{"formula": "gas-phase reaction AlMe(NMe2)2 → Al(NMe2)2 + Me", "xc": "PBE0-D3(BJ)", "interatomic distance from aluminum to the carbon atom of the leaving ligand in the reactant [Å]": 1.952, "Σ(Wiberg-Mayer bond orders) to the leaving ligand": 0.84, "k_rel (relaxed force constant) of the bond undergoing dissociation [N/m]": 232, "q_Bader(LG), reactant (LG = leaving group) [e]": -0.75, "vertical bond dissociation energy, electronic energy only [kJ/mol]": 393}
{"formula": "aqueous cleavage of the Ti-N bond of Ti(NH2)3-NHTi(NH2)3 (a cluster model of a nitrogen-rich nitride of Ti) by H2O2 (keeping its O-O bond)", "case": "3 further explicit waters, etchant at 1 mol/L, a path on which the metal first binds the new group", "xc": "LC-ωPBE-D3(BJ)/SMD//B3LYP-D4", "remark": "this method missed its lab check; in ωB97M-V/SMD it lies below a neighboring minimum, so is no barrier from that side; includes the metal's uptake of water; the metal may hold too few waters; forms with a further bridge, which can be much lower, were left out", "Gibbs free energy difference ΔG at 25 °C of transition state 1 (Ti-O formation accompanied by H transfer) with respect to the sum of the isolated reactants [kJ/mol]": -383.1}
{"formula": "dimerized Si(100)-(2×1) surface saturated with one H atom per dimer atom", "case": "reaction BCl3 → BCl2* + Cl*, 1.18 nm² cell, gas at 10 Pa", "xc": "transition-state theory on optB88-vdW//r2SCAN+rVV10", "remark": "r2SCAN+rVV10 missed its lab check on sticking probabilities; with estimated vibrations", "base-10 logarithm of the unimolecular rate constant from the adsorbed state in s⁻¹ at 250 °C": -5.4}
{"formula": "bare CoSi2(111), ending in a Si-Co-Si trilayer", "case": "C atom (in C2H5Al; bonded to 2 H, C and Al) of reacted AlEt3 (split into C2H5Al (on Co and Si) and 2 × C2H5 (on Si)), coverage 0.91 per nm²", "xc": "RPBE ΔSCF on r2SCAN+rVV10 geometries", "remark": "its lab check passed, but had no case like this; other products may be lower", "carbon 1s electron binding energy below the Fermi level after calibration against a single experimental peak [eV]": 283.28}
{"formula": "clean (100)-oriented MgO surface", "case": "surface O atom (bonded to 4 Mg, and to Mo of the adsorbate; 0.5 Å above the adsorbate-free surface's top heavy atom) beside intact adsorbed MoO2Cl2, coverage 0.71 per nm²", "xc": "r2SCAN on r2SCAN+rVV10 geometries", "remark": "a bond of the surface opens", "net Bader charge of the oxygen atom in the ground state [e]": -1.40, "q_Bader(O) with the core hole (hole charge included) [e]": -0.87}
{"formula": "HF-induced Si–Si bond scission in the silicon model cluster SiH2(OH)–SiH2OH in the aqueous phase", "case": "3 further explicit waters, etchant at 1 mol/L, associative path", "xc": "LC-ωPBE-D3(BJ)/SMD//B3LYP-D4", "remark": "this method missed its lab check", "G(reactant complex) − G(separated reactants) at 25 °C [kJ/mol]": 17.0, "relative Gibbs energy of TS1 (Si-F formation, 25 °C, separated reactants taken as zero) [kJ/mol]": 57.2, "Gibbs free energy at 25 °C of adduct intermediate Int1 referenced to the infinitely separated reactants [kJ/mol]": 52.2, "free energy of the second transition state (Si–Si bond breaking) with respect to the isolated reactants at 25 °C [kJ/mol]": 86.2, "Gibbs free energy of the second intermediate (bond cleaved, new group on the central atom) relative to the separated reactants at 25 °C [kJ/mol]": 70.8, "G_rel of the 3rd TS (4 H transfers, T = 25 °C, separated reactants as reference) [kJ/mol]": 81.8}
{"formula": "bare Mo(110)", "case": "Ta atom (bonded to 5 N, and to 4 Mo of the surface) of intact adsorbed Ta(NMe2)5, coverage 0.89 per nm²", "xc": "RPBE ΔSCF on r2SCAN+rVV10 geometries", "remark": "not checked against measurements; partly dissociated, with a bond stretched by over 18%; at best metastable, as a reacted form is lower; less sure for a transition metal in a compound", "core-level Ta 4f7/2 binding-energy shift (relative to Ta bonded to 5 N in gaseous Ta(NMe2)5, after adding the adsorbate-free surface's work function) [eV]": -0.93}
{"formula": "T-phase (P4mm) KNbO3 (001) layer between two grounded Al (001) contacts", "case": "16 cation planes thick, ending in NbO2 below and KO above, fcc Al strained to fit the film, abrupt single-domain model, polarized toward the top interface, planes counted from the interface that the polarization points away from", "xc": "r2SCAN+rVV10", "remark": "not checked against measurements; an electrode reconstructed", "Fermi-level density of states of cation layer 7 [per eV per cation]": 0.29, "Fermi-level density of states of cation layer 8 [per eV per cation]": 0.0049, "Fermi-level density of states of cation layer 9 [per eV per cation]": 0.44, "Fermi-level density of states of cation layer 10 [per eV per cation]": 0.0079, "Fermi-level density of states of cation layer 11 [per eV per cation]": 0.73, "Fermi-level density of states of cation layer 12 [per eV per cation]": 0.012}
{"formula": "amorphous InGaZnO4 quenched at 3 K/ps", "case": "96 O atoms, defect-free, quenched sample 7", "xc": "r²SCAN", "remark": "not checked against measurements; a learned potential made the glass", "initial-state contribution to the oxygen 1s binding-energy shift, averaged over the 5 sites bonded to 2 gallium and 1 zinc atoms and referenced to the average of all oxygen sites [eV]": 0.19, "initial-state contribution to the oxygen 1s binding-energy shift, averaged over the 7 sites bonded to 1 gallium and 2 zinc atoms and referenced to the average of all oxygen sites [eV]": -0.34, "initial-state contribution to the oxygen 1s binding-energy shift, averaged over the 12 sites bonded to 2 indium and 1 gallium atoms and referenced to the average of all oxygen sites [eV]": -0.29, "mean initial-state ΔEB(O 1s) of the 5 atoms bonded to 2 In, 1 Ga and 1 Zn (vs. mean of all O) [eV]": 0.02, "initial-state contribution to the oxygen 1s binding-energy shift, averaged over the 5 sites bonded to 2 indium and 2 zinc atoms and referenced to the average of all oxygen sites [eV]": 0.13, "initial-state contribution to the oxygen 1s binding-energy shift, averaged over the 5 sites bonded to 3 indium and 1 gallium atoms and referenced to the average of all oxygen sites [eV]": 0.26}
{"formula": "gaseous TiF4(thf)⁻", "case": "doublet, anion of: tetrafluoro(tetrahydrofuran)titanium", "xc": "ωB97X-D3(BJ)", "θ_max(F–Ti–O) [°]": 172}
{"formula": "initially bare rutile-phase TiO2(110) with O replaced by Br (2 Br per O) at an areal density of 5.2 O nm⁻²", "case": "1.15 nm² cell", "xc": "r2SCAN+rVV10", "remark": "a rebuilt layer, which a real surface needn't reach; sensitive to the slab's thickness", "highest occupied state of the slab's upper half relative to the vacuum level [eV]": -7.43, "CBM of the slab's upper half vs. vacuum [eV]": -5.87}
{"formula": "isolated neutral Ca–Hf atom pair", "case": "lowest electronic state found", "xc": "scalar-relativistic r2SCAN", "ε_HOMO(R = 0.3 Å) [eV]": -4.67, "ε_HOMO(R = 0.35 Å) [eV]": -4.46, "ε_HOMO(R = 0.4 Å) [eV]": -5.36, "ε_HOMO(R = 0.45 Å) [eV]": -5.16, "ε_HOMO(R = 0.5 Å) [eV]": -5.13, "ε_HOMO(R = 0.6 Å) [eV]": -4.86}